Zn5CdSe6 (space group P31m) was studied in WC, where its energy of mixing ΔE_mix (reference states: CdSe and ZnSe, both in space group P63mc) equals 2.974 meV atom⁻¹.
Zr₂PdNi₃In₂ (space group #115) was studied in MACE-MPA-0 (machine-learned potential) (remark: without LO-TO splitting), where its top zone-centre optical mode equals 183 cm^-1.
Within r2SCAN, delafossite CuInO2 (space group R-3m) is found to have a calculated smallest direct gap of 1.154 eV.
Be₂Zn₅S₄Se₃ (space group #160) was studied in PBEsol, where its lowest ω_opt(Γ) (< 0 if imaginary) equals 34.82 cm^-1, its average electronic part of the relative permittivity equals 6.319, its κ_l,avg (300 K) equals 11.59 W/(m·K), its in-plane (⊥ c) lattice thermal conductivity at 300 K equals 13.36 W/(m·K), its c-axis component of the lattice thermal conductivity tensor at 300 K equals 8.042 W/(m·K) and its average κ_L at 300 K (isotopically pure) equals 12.13 W/(m·K).
Au₂AlGaSSe₃ (space group #1) was studied in PBEsol, where its calculated E_g equals 1.1 eV.
Within PET-OMat-S (machine-learned potential), MgPb2Fe2S5 (space group R3m) is found to have an average volume per atom of 20 Å³/atom.
Within HSE06, PbPtO₄ (space group #109) (remark: without LO-TO splitting) is found to have a top zone-centre optical mode of 760 cm^-1.
Within HSEsol, BaMnP (space group #129) (remark: doubtful: it relaxed to a cell whose proportions differ from the given one's by over 8%; without LO-TO splitting) is found to have a top zone-centre optical mode of 270 cm^-1.